{"formula": "In2O3 (amorphous)", "case": "O atom (bonded to 4 In; 3.26 Å from the defect) at an O vacancy (charge +2; the missing O was bonded to 3 In; nearest metals In at 2.3 Å, In at 2.3 Å, In at 2.6 Å, In at 3.0 Å and In at 3.5 Å)", "xc": "HSE06 on r2SCAN geometries", "remark": "such values missed their lab check; a learned potential made the glass; includes a lasting rearrangement of the glass", "C_Q (e²qQ/h) of ¹⁷O [MHz]": 3.16}
{"formula": "amorphous Ga-Zn oxide (Ga:Zn = 5:1)", "case": "O atom (bonded to 3 Ga; 2.71 Å from the defect) at an O vacancy with one H 4.0 Å away (charge +1; as H on metal; the missing O was bonded to 3 Ga; the metals nearest to the vacant site are Ga at 1.7 Å, Ga at 2.1 Å, Ga at 2.4 Å, Ga at 3.0 Å and Ga at 3.4 Å)", "xc": "DFT-r2SCAN", "remark": "such values missed their lab check; a learned potential made the glass; includes a lasting rearrangement of the glass", "C_Q (e²qQ/h) of ¹⁷O [MHz]": 5.49, "EFG tensor asymmetry": 0.23}